DFT results

Nb2TiVSe8 (space group C2/m) by DFT-LDA -> net spin moment 0.12 Bohr magnetons per atom
β-MnO₂, (001)-plane biaxial strain: +1.2% by DFT (PBEsol) -> strain along the (001) plane normal -0.826 %
rhombohedral LiInTe₂ (space group #160) by rev-vdW-DF2 -> ΔEf -0.55 eV per atom
GaN, atomically thin sheet by PET-OMAD-S (machine-learned potential) (remark: without LO-TO splitting) -> ω_max(Γ) 725 cm-1
trigonal Al₃N₂As (space group #156) by PET-MAD-S 1.6 (machine-learned potential) -> elastic stiffness coefficient c44 67.61 GPa
monoclinic H₂CoSeO₅ (space group #15) by HSE06 hybrid DFT -> net spin moment 0.33 Bohr magnetons per atom
trigonal Ga₂InP₂As (space group #156), pressure: 6 GPa by PBE0@PBE -> theoretical minimum direct energy gap 2.094 eV
tetragonal GeSb₂Te₄ (space group #119) by rVV10 -> ΔEf 0.01 eV per atom; vs experiment: GeSb2Te4 (layered tetradymite-like, R-3m): formation enthalpy -79.14 kJ/mol (298 K, silver-saturated, extrapolated from 455-505 K, EMF of galvanic cells)
cubic Li₂LaGa (space group #225) by MACE-MPA-0 (machine-learned potential) -> bulk modulus B0 52 GPa
trigonal ZnAl₂SnO₆ (space group #164) by MACE-MPA-0+D3(BJ) (machine-learned potential) -> lowest ω_opt(Γ) (< 0 if imaginary) 61.80 cm-1
MgCoO2 (space group R-3m), at 8 GPa by r2SCAN meta-GGA -> net spin moment 0.75 Bohr magnetons per atom
rhombohedral MgHgCd₃S₅ (space group #160) by DFT (PBEsol) -> conduction-band effective mass 0.10 m_0
rhombohedral ordered GaP₀.₅As₀.₅ (space group #160) by DFT-LDA -> conduction-band effective mass 0.12 m_0
cubic K₂BiNbO₆ (space group #225), same cell size and shape as K₂TaNbO₆ by DFT (PBEsol) -> average nearest-neighbour interatomic distance 2.127 angstrom, average distance from the Bi site to its 6 nearest neighbors 2.048 angstrom
cubic Ag₃AuCl₄ (space group #215) by DFT (PBE) -> theoretical bandgap 0.73 eV
NbTaP2 (space group P-6m2), -1% uniaxial strain along [1-100] by DFT (PBE) -> average DOS within approximately ±0.2 eV of the Fermi level 0.171 states/eV per atom, mean magnitude of the group velocity on the Fermi surface 3.650 10⁵ m/s, ΔE vs. the undeformed cell 1.069 meV/atom, uniaxial stress (+ tensile, − compressive) -2.154 GPa